{"formula": "beta-Ga2O3", "sg": "C2/m", "case": "Si-for-Ga substitution adjacent to a vacant O site", "xc": "PBE0", "remark": "Si_Ga–v_O(+3) has rearranged away from the named sites", "ε(3+/+) − Ev [eV]": 3.41}
{"formula": "MgSiAsP", "sg": "Cc", "case": "vacant Si site", "xc": "r2SCAN with HSE06 band edges", "remark": "further charges may be stable", "ZPL of the conduction-band-to-defect transition (initial charge state +1) [eV]": 1.15, "E_rel (e⁻ capture at q = +1) [eV]": 0.61, "average phonon energy for electron capture in charge state +1 [meV]": 25, "S (Huang–Rhys, lower bound) for e⁻ capture at q = +1": 23.9, "classical ΔEb for nonradiative electron capture at charge +1 [eV]": 0.12, "free-to-bound emission peak (radiative electron capture, initial q = +1) [eV]": 0.55}
{"formula": "ScSb3Te6", "sg": "R-3m", "case": "Te on the Sb site", "xc": "r2SCAN+rVV10 with HSE06 band edges", "ε(+/−) − Ev [eV]": 0.57, "Ec − ε(+/−) [eV]": 0.41}
{"formula": "B1 CdS", "case": "(100)-oriented surface, CdS-terminated, with CdS beneath", "xc": "r2SCAN meta-GGA", "out-of-plane displacement of outer cadmium atoms (positive away from the slab centre) [Å]": -0.10, "out-of-plane displacement of outer sulfur atoms (positive away from the slab centre) [Å]": 0.10}
{"formula": "BaZnSnS4", "sg": "Fdd2", "case": "Sn on Zn's site, site 16b at 0.11 0.12 0.75, in the growth that favours it most", "xc": "r2SCAN+rVV10 with HSE06 band edges", "remark": "further charges may be stable", "formation energy for EF in the middle of the band gap [eV]": 0.91}
{"formula": "SnIrZr", "sg": "P-62m", "case": "(10-10)-oriented surface, Zr-terminated, with Ir beneath", "xc": "r2SCAN meta-GGA", "E_surf [J m-2]": 1.71}
{"formula": "TiCa4N4", "sg": "P-1", "case": "N interstitial", "xc": "r2SCAN with HSE06 band edges", "no. of unpaired e⁻ (charge +2)": 1, "no. of unpaired e⁻ (charge +1)": 2, "no. of unpaired e⁻ (charge 0)": 1, "no. of unpaired e⁻ (charge -1)": 0.00}
{"formula": "C12H8Cl2CoN4S2", "sg": "P-1", "case": "(001) surface, ending in Cl over Cl, H and C, from the bulk band edges", "xc": "r2SCAN+rVV10", "E_vac − E_CBM [eV]": 3.44}
{"formula": "Al3GaAs4", "sg": "P-43m", "case": "Al on the Ga site, in the growth regime where the defect forms most readily", "xc": "r2SCAN with HSE06 band edges", "charge-state 0 formation energy (EF at the VB maximum) [eV]": -0.01}
{"formula": "BeCN2", "sg": "I-4m2", "case": "Sc-for-Be substitution", "xc": "r2SCAN with HSE06 band edges", "ε(+/0) − Ev [eV]": 3.04, "donor ionization energy (+/0) [eV]": 1.96, "acceptor ionization energy (0/−) [eV]": 3.44, "Ec − ε(0/−) [eV]": 1.57, "ε(−/3−) − Ev [eV]": 3.85, "Ec − ε(−/3−) [eV]": 1.15}
{"formula": "Bi2Sr2O5", "sg": "P21/m", "case": "(101)-oriented surface, Bi-terminated, with O (out of SrO), 2 O, Bi, Sr (out of SrO), Sr and 2 O beneath", "xc": "r2SCAN meta-GGA", "height of occupied surface states above the valence-band maximum (VBM) [eV]": 0.46, "mean tensile surface stress (τ11 + τ22)/2 [N/m]": 0.1}
{"formula": "cubic diamond (C)", "case": "Sn at a substitutional site adjacent to a C interstitial", "xc": "r2SCAN meta-GGA", "remark": "Sn_C–C_i(0) may not be converged", "pairing energy (Sn_C[0] + C_i[0] -> (Sn_C-C_i)[0], positive = bound) [eV]": 2.11}